low-cristobalite SiO2 (101) facet terminated by single silanols at 4.9/nm², C atom (in a molecule with no bond to the surface; bonded to 3 H and S) of intact adsorbed MeSO3H, adsorbed at a surface density of 0.61 × 10¹⁴ per cm² | PBEsol ΔSCF on r²SCAN+rVV10 geometries (remark: its lab check passed, but had no case like this) | BE(C 1s) relative to E_vac of the surface prior to adsorption (single-line experimental calibration) 291.21 eV
hcp Ru(0001) with 7.9 N atoms per nm², deposited at random and annealed, mean of 2 samples, 101 Å² surface cell | r²SCAN (remark: not checked against measurements) | share of surface-reflected electrons that conserve k∥ 0.20 | interband share of electron reflection 0.60
amorphous InGaZnO4 of low density (5.53 g/cm³), O atom (bonded to 1 In and 2 Ga at 1.80 to 2.25 Å), defect-free, quenched sample 1 | r²SCAN with semicore states (remark: such values missed their lab check; a learned potential made the glass) | ¹⁷O QCC (C_Q) 4.81 MHz
Pt (Fm-3m, no. 225), under (110)[001] shear, all other stress components relaxed | r²SCAN (remark: a lower, probably false magnetic state was set aside; sensitive to the electronic smearing; past the first instability in r2SCAN) | shear component of the Cauchy stress at an imposed shear strain of 7% 3.38 GPa | shear component of the Cauchy stress at an imposed shear strain of 10.5% 4.49 GPa | shear component of the Cauchy stress at an imposed shear strain of 12.2% 4.88 GPa | shear component of the Cauchy stress at an imposed shear strain of 13.1% 5.01 GPa | shear component of the Cauchy stress at an imposed shear strain of 14% 5.06 GPa | shear component of the Cauchy stress at an imposed shear strain of 15.8% 4.93 GPa
fluorinated monoclinic HfO2(-111), with 18.3 F per nm², ligand transfer F* + TiCl4 → Cl* + TiFCl3, which hands Cl to a top Hf atom (originally bonded to 5 F and 3 O), 1.31 nm² cell | ωB97M-V//r²SCAN+rVV10 (remark: not checked against measurements; the starting site has a lower form; the surface is metastable, as it has a lower form) | adsorption energy E_ads prior to reaction, with negative values for exothermic adsorption -0.81 eV | energy of the adsorbed products relative to the separated reactants, before desorption -0.49 eV
zircon-type HfSiO4, substitutional aluminum impurity at the silicon site adjacent to a substitutional phosphorus impurity at the silicon site, charge 0, Cs symmetry, local vibrational mode: the only one | HSE06 at r²SCAN's lattice (remark: its lab check passed, but had no case like this; may lie within the host's longitudinal optical band) | harmonic frequency ω 1149 cm⁻¹
a-InGaZnO (In:Ga:Zn = 1:2:1), Zn atom (bonded to 4 O; 3.75 Å from the defect) at an O vacancy holding one H (charge -1; as H on metal; the missing O was bonded to 1 In, 1 Ga and 1 Zn; nearest metals Ga at 1.7 Å, In at 2.1 Å, Zn at 2.5 Å, Ga at 2.9 Å and Ga at 3.1 Å) | r²SCAN (remark: not checked against measurements; a learned potential made the glass; it may ionize in a larger cell; metals trap two of the electrons, and in HSE06 such forms are almost never as stable as charge +1; without the cell's charged background, about 0.2 eV higher per unit of positive charge; with the core hole its sign may differ) | initial-state Zn 1s core-level binding energy shift relative to the Zn average in the defect-free film -0.15 eV | defect-induced initial-state shift in the Zn 1s binding energy of the same atom 0.05 eV
clean molybdenum (110) surface, bis(cyclopentadienyl)dihydridomolybdenum adsorbed, 1.12 nm² slab cell, gas phase at 10 Pa | transition-state theory on rev-vdW-DF2//r²SCAN+rVV10 (remark: this method missed its lab check on desorption; the adsorbed molecule has a nearly broken bond) | log10 of the equilibrium site occupancy (fraction of sites) by the intact molecule at 250 °C, neglecting reactions 0.0